Computed values

Q: What does hybrid DFT (HSE06) give for a complex of a substitutional Si impurity at the Al site and a substitutional Ti impurity at the Al site in wurtzite aluminum nitride in P63mc (charge +1, spin 1/2, about C1 symmetry, nucleus: N with 3 Al at 1.87 to 1.88 Å and 1 Ti at 2.06 Å, 2.06 Å from the atom with the most spin)?
A: The principal ¹⁴N hyperfine value (smallest in size) is -0.45 MHz, the principal ¹⁴N hyperfine value (middle in size) is -4.01 MHz, the principal ¹⁴N hyperfine value (largest in size) is -4.44 MHz and the core-polarization part of the isotropic ¹⁴N hyperfine coupling is -0.35 MHz.